1. monoclinic HfO2 in P21/c, N on O's site next to a vacancy of O, charge 0, spin 1/2, on the O site with 4 Hf at a mean 2.20 Å and the O site with 3 Hf at a mean 2.08 Å, about C1 symmetry, nucleus: Hf with 7 O at 2.05 to 2.25 Å, 3.37 Å from the atom with the most spin: HSE06 (remark: hardly checked against measurements for such a metal; the orbital term is left out, and may be large; the isotropic part lacks core polarization) ¹⁷⁷Hf isotropic hyperfine parameter a_iso 17.2 MHz, axial hyperfine constant b of hafnium-177 with A∥ = a + 2b 0.43 MHz